## gas-phase protolysis Ru(C2H5)Cp(CO)2 + H2O2 → Ru(OOH)Cp(CO)2 + C2H6
transition-state theory with Eckart tunneling on ωB97M-V//ωB97X-D3(BJ) results
remark: this method missed its lab check on rates
log₁₀ of the rate coefficient in cm³ molecule⁻¹ s⁻¹ at 100 °C in the high-pressure limit: -36.0
log₁₀ of the rate coefficient in cm³ molecule⁻¹ s⁻¹ at 200 °C in the high-pressure limit: -31.5
log₁₀ of the rate coefficient in cm³ molecule⁻¹ s⁻¹ at 300 °C in the high-pressure limit: -28.5
log₁₀ of the rate coefficient in cm³ molecule⁻¹ s⁻¹ at 400 °C in the high-pressure limit: -26.3

## gas-phase abstraction reaction of SnCl$_2$ with GeH$_3$ to give SnCl and GeH$_3$Cl
transition-state theory with Eckart tunneling on ωB97M-V//ωB97X-D3(BJ) results
remark: overstated, as the saddle lies below the reactants
log₁₀ of the rate coefficient in cm³ molecule⁻¹ s⁻¹ at 100 °C in the high-pressure limit: -13.3
log₁₀ of the rate coefficient in cm³ molecule⁻¹ s⁻¹ at 200 °C in the high-pressure limit: -13.3
log₁₀ of the rate coefficient in cm³ molecule⁻¹ s⁻¹ at 300 °C in the high-pressure limit: -13.3
log₁₀ of the rate coefficient in cm³ molecule⁻¹ s⁻¹ at 400 °C in the high-pressure limit: -13.3

## gas-phase addition of CH$_3$OH to Nb((CH$_3$)$_3$CN)(N(CH$_3$)$_2$)3 to give Nb((CH$_3$)$_3$CNH)(N(CH$_3$)$_2$)3(CH$_3$O) (with CH$_3$OH as the second reactant)
transition-state theory with Eckart tunneling on ωB97M-V//ωB97X-D3(BJ) results
remark: not checked against measurements; may be far slower at low pressure
log₁₀ of the rate coefficient in cm³ molecule⁻¹ s⁻¹ at 100 °C in the high-pressure limit: -17.3
log₁₀ of the rate coefficient in cm³ molecule⁻¹ s⁻¹ at 200 °C in the high-pressure limit: -16.8
log₁₀ of the rate coefficient in cm³ molecule⁻¹ s⁻¹ at 300 °C in the high-pressure limit: -16.4
log₁₀ of the rate coefficient in cm³ molecule⁻¹ s⁻¹ at 400 °C in the high-pressure limit: -16.1

## homogeneous gas-phase protolytic reaction between Ti(OH)$_3$F and H$_2$O producing Ti(OH)$_4$ and HF
transition-state theory with Eckart tunneling on PW6B95-D3(BJ)//ωB97X-D3(BJ) results
remark: the same calculation in ωB97M-V missed its lab check on rates
log₁₀ of the rate coefficient in cm³ molecule⁻¹ s⁻¹ at 100 °C in the high-pressure limit: -19.4
log₁₀ of the rate coefficient in cm³ molecule⁻¹ s⁻¹ at 200 °C in the high-pressure limit: -18.2
log₁₀ of the rate coefficient in cm³ molecule⁻¹ s⁻¹ at 300 °C in the high-pressure limit: -17.4
log₁₀ of the rate coefficient in cm³ molecule⁻¹ s⁻¹ at 400 °C in the high-pressure limit: -16.9

## reaction of WO(OH)2Cl2 with H2O to form WO(OH)3Cl and HCl in the gas phase
transition-state theory with Eckart tunneling on ωB97M-V//ωB97X-D3(BJ) results
remark: this method missed its lab check on rates
log₁₀ of the rate coefficient in cm³ molecule⁻¹ s⁻¹ at 100 °C in the high-pressure limit: -14.5
log₁₀ of the rate coefficient in cm³ molecule⁻¹ s⁻¹ at 200 °C in the high-pressure limit: -14.3
log₁₀ of the rate coefficient in cm³ molecule⁻¹ s⁻¹ at 300 °C in the high-pressure limit: -14.2
log₁₀ of the rate coefficient in cm³ molecule⁻¹ s⁻¹ at 400 °C in the high-pressure limit: -14.1

## gas-phase ligand-exchange reaction TaBr$_5$ + GeH$_4$ → TaHBr$_4$ + GeH$_3$Br
transition-state theory with Eckart tunneling on PW6B95-D3(BJ)//ωB97X-D3(BJ) results
remark: not checked against measurements
log₁₀ of the rate coefficient in cm³ molecule⁻¹ s⁻¹ at 100 °C in the high-pressure limit: -24.1
log₁₀ of the rate coefficient in cm³ molecule⁻¹ s⁻¹ at 200 °C in the high-pressure limit: -21.8
log₁₀ of the rate coefficient in cm³ molecule⁻¹ s⁻¹ at 300 °C in the high-pressure limit: -20.3
log₁₀ of the rate coefficient in cm³ molecule⁻¹ s⁻¹ at 400 °C in the high-pressure limit: -19.2

## the gas-phase ligand exchange Rh(CH2CHCH2)3 + Al(N(CH3)2)3 → Rh(CH2CHCH2)2(N(CH3)2) + Al(CH2CHCH2)(N(CH3)2)2
transition-state theory with Eckart tunneling on PW6B95-D3(BJ)//ωB97X-D3(BJ) results
remark: not checked against measurements; in ωB97M-V at 300 °C it's limited by the products' separation, so only an upper bound
log₁₀ of the rate coefficient in cm³ molecule⁻¹ s⁻¹ at 100 °C in the high-pressure limit: -28.9
log₁₀ of the rate coefficient in cm³ molecule⁻¹ s⁻¹ at 200 °C in the high-pressure limit: -24.5
log₁₀ of the rate coefficient in cm³ molecule⁻¹ s⁻¹ at 300 °C in the high-pressure limit: -21.6
log₁₀ of the rate coefficient in cm³ molecule⁻¹ s⁻¹ at 400 °C in the high-pressure limit: -20.0

## gas-phase ligand-exchange reaction SiH(CH$_3$)$_3$ + SiH$_4$ → SiH$_2$(CH$_3$)$_2$ + SiH$_3$CH$_3$
transition-state theory with Eckart tunneling on PW6B95-D3(BJ)//ωB97X-D3(BJ) results
remark: not checked against measurements
log₁₀ of the rate coefficient in cm³ molecule⁻¹ s⁻¹ at 100 °C in the high-pressure limit: -52.6
log₁₀ of the rate coefficient in cm³ molecule⁻¹ s⁻¹ at 200 °C in the high-pressure limit: -44.3
log₁₀ of the rate coefficient in cm³ molecule⁻¹ s⁻¹ at 300 °C in the high-pressure limit: -38.9
log₁₀ of the rate coefficient in cm³ molecule⁻¹ s⁻¹ at 400 °C in the high-pressure limit: -35.1

## the gas-phase ligand exchange Rh(EtCp)(cod) + Al(CH3)3 → Rh(CH3)(cod) + Al(EtCp)(CH3)2, cod: 1,5-cyclooctadiene
transition-state theory with Eckart tunneling on PW6B95-D3(BJ)//ωB97X-D3(BJ) results
remark: not checked against measurements
log₁₀ of the rate coefficient in cm³ molecule⁻¹ s⁻¹ at 100 °C in the high-pressure limit: -28.7
log₁₀ of the rate coefficient in cm³ molecule⁻¹ s⁻¹ at 200 °C in the high-pressure limit: -24.3
log₁₀ of the rate coefficient in cm³ molecule⁻¹ s⁻¹ at 300 °C in the high-pressure limit: -22.2
log₁₀ of the rate coefficient in cm³ molecule⁻¹ s⁻¹ at 400 °C in the high-pressure limit: -21.1

## protonolysis reaction AlH(CH$_3$)$_2$ + CH$_3$CH(CH$_3$)OH → Al(CH$_3$CH(CH$_3$)O)(CH$_3$)$_2$ + H$_2$ in the gas phase
transition-state theory with Eckart tunneling on PW6B95-D3(BJ)//ωB97X-D3(BJ) results
remark: the same calculation in ωB97M-V missed its lab check on rates; overstated, as the saddle lies below the reactants
log₁₀ of the rate coefficient in cm³ molecule⁻¹ s⁻¹ at 100 °C in the high-pressure limit: -10.7
log₁₀ of the rate coefficient in cm³ molecule⁻¹ s⁻¹ at 200 °C in the high-pressure limit: -11.6
log₁₀ of the rate coefficient in cm³ molecule⁻¹ s⁻¹ at 300 °C in the high-pressure limit: -12.2
log₁₀ of the rate coefficient in cm³ molecule⁻¹ s⁻¹ at 400 °C in the high-pressure limit: -12.7

## gas-phase abstraction reaction of WO$_2$Cl$_2$ with GeH$_3$ to give WO$_2$Cl and GeH$_3$Cl
transition-state theory with Eckart tunneling on ωB97M-V//ωB97X-D3(BJ) results
remark: not checked against measurements; strong spin-orbit coupling is left out
log₁₀ of the rate coefficient in cm³ molecule⁻¹ s⁻¹ at 100 °C in the high-pressure limit: -15.7
log₁₀ of the rate coefficient in cm³ molecule⁻¹ s⁻¹ at 200 °C in the high-pressure limit: -15.2
log₁₀ of the rate coefficient in cm³ molecule⁻¹ s⁻¹ at 300 °C in the high-pressure limit: -14.9
log₁₀ of the rate coefficient in cm³ molecule⁻¹ s⁻¹ at 400 °C in the high-pressure limit: -14.6

## the gas-phase protolysis Pt(CH3)2(cod) + HN(CH3)2 → Pt(N(CH3)2)(CH3)(cod) + CH4, cod: 1,5-cyclooctadiene
transition-state theory with Eckart tunneling on ωB97M-V//ωB97X-D3(BJ) results
remark: this method missed its lab check on rates
log₁₀ of the rate coefficient in cm³ molecule⁻¹ s⁻¹ at 100 °C in the high-pressure limit: -37.1
log₁₀ of the rate coefficient in cm³ molecule⁻¹ s⁻¹ at 200 °C in the high-pressure limit: -32.8
log₁₀ of the rate coefficient in cm³ molecule⁻¹ s⁻¹ at 300 °C in the high-pressure limit: -29.9
log₁₀ of the rate coefficient in cm³ molecule⁻¹ s⁻¹ at 400 °C in the high-pressure limit: -27.7